trigonal HfTiInN in P-3m1, trigonal, Zr on the Ti site, 1 of 8 replaced by r²SCAN → lattice constant a 3.176 Å, lattice constant c 14.45 Å, mean distance from the doped site to its 3 nearest neighbours 2.231 Å, change in volume per atom 1.284 %
trigonal TaB₂ in P-3m1, trigonal, Mg on the Ta site, 1 of 18 replaced by optB88-vdW (remark: doubtful: it includes the strain energy of another functional's geometry) → substitution energy 0.6 eV
tetragonal Pt₁₂AgZn₃ in P4/mmm, tetragonal, neutral vacant Pt site (site 5 of 5), calculated in a cell of 32 atoms by r²SCAN → density of states within about 0.4 eV of the Fermi level 0.727 states/eV per atom
rhombohedral ordered Cd₀.₅Zn₀.₅Se in R3m, rhombohedral, (11-20)-oriented surface, 10.3 Å thin film by GGA-PBEsol → electron affinity 4.3 eV
hexagonal CaMg₆Zn₆ in P6/mmm, hexagonal, Cd on the Mg site (15-fold site), 1 of 18 replaced by BEEF-vdW → density of states within about 0.4 eV of the Fermi level 0.331 states/eV per atom
Zr2Sn2S3Se5 in P3m1, neutral Sn-on-Se antisite (site 5 of 5), 36-atom cell by r²SCAN+rVV10 → mean outward shift of the defect site's first shell of neighbours 0.102 Å, largest shift of a host atom 0.102 Å
Zr3Au3Cu2 in P-62m, Sc substituting for Zr, 1 in 9 by HSE → substitution energy -0.6 eV
trigonal Ba₂MgF₆ in P-3m1, trigonal, (10-10)-oriented surface, 5.0 Å thin film by HSE12+SOC → ionization potential 7.3 eV
Nb4ZnC2P in P-6m2, Ga substituting for Zn, 1 in 4 by LDA+SOC → density of states within about 0.4 eV of the Fermi level 0.359 states/eV per atom
tetragonal Cu₂ZnSnSe₄ in I-42m, tetragonal, Sb on the Se site, 1 of 16 replaced by r²SCAN (remark: doubtful) → substitution energy 1.4 eV
cubic MgYNiCu in F-43m, cubic, In on the Mg site, 1 of 8 replaced by SOGGA → density of states within about 0.4 eV of the Fermi level 0.663 states/eV per atom
monoclinic Cs₄HClBr₂ in P2/m, monoclinic, I on the Cl site, 1 of 4 replaced by HSE → calculated widest gap near the Fermi level 4.118 eV, calculated gap between filled and empty levels 4.118 eV
monoclinic Sb₄ScBi₃Se₆Te₆ in Pm, monoclinic by rev-vdW-DF2 → electron effective mass 0.22 m_e
triclinic CaSi₂O₅ in P-1, triclinic, Bi on the Si site (site 2 of 5), 1 of 8 replaced by GGA-PBEsol → net spin moment of the cell 1 μB, largest spin moment on one atom 0.141 μB
triclinic Y₆RuI₁₀ in P-1, triclinic, neutral Ru-on-I antisite defect (site 2 of 5), calculated in a cell of 34 atoms by rMS-RPBEl → net spin moment of the cell 0.973 μB, largest spin moment on one atom 0.111 μB
orthorhombic Fe₂Rh₂Pt₅ in Fmmm, orthorhombic, (010)-oriented surface, 11.4 Å thin film by r²SCAN → calculated band gap 0.0 eV
hexagonal YPt₂Al in P6₃/mmc, hexagonal, (10-10)-oriented surface, 11.2 Å thin film by DFT-LDA → calculated band gap 0.0 eV
tetragonal Li₄UO₅ in I4/m, tetragonal by GGA-PBEsol → calculated widest gap near the Fermi level 2.129 eV, calculated gap between filled and empty levels 2.129 eV
rhombohedral HfZr₃NbN₅ in R3m, rhombohedral, neutral vacant Zr site (site 1 of 3), relative to the pure elements, supercell of 30 atoms by HSE (remark: doubtful: it includes the strain energy of another functional's geometry) → formation energy 2.2 eV
GeAs₂, neutral Ge-on-As antisite defect (site 4 of 4) in a sheet, calculated in a cell of 48 atoms by HISS → calculated gap between filled and empty levels 0.884 eV, net spin moment of the cell 1 μB, largest spin moment on one atom 0.277 μB
orthorhombic Cs₂SnBrI₃ in Immm, orthorhombic, neutral vacant Sn site, calculated in a cell of 35 atoms by r²SCAN (remark: doubtful) → net spin moment of the cell 0.500 μB, largest spin moment on one atom 0.062 μB
orthorhombic Fr₃KCl₄ in Cmmm, orthorhombic by MS0 → electron effective mass 0.40 m_e
orthorhombic SrRh₂SiGe in Cmme, orthorhombic, Al on the Si site, 1 of 6 replaced by HSE12s → density of states within about 0.4 eV of the Fermi level 0.335 states/eV per atom
Ti3ZnN in P63/mmc, (10-10) surface, 14.7 Å film by r²SCAN → density of states within about 0.2 eV of the Fermi level 0.645 states/eV per atom